| formula | space group | functional | result |
|---|---|---|---|
| GaInAl2N4 | C2/m | DFT-HSE06 | calculated electronic band gap 3.42 eV |
| CsPtO6I | P312 | DFT-PBEsol | bulk modulus B_0 56 GPa |